First-principles data

## CO on CO-precovered (3.4 nm⁻²) Co/Si-terminated CoSi(100), 1.17 nm² surface supercell
rev-vdW-DF2 results
shortest C–Co bond length between adsorbate and surface: 1.76 Å
C–O bond length in the adsorbate: 1.15 Å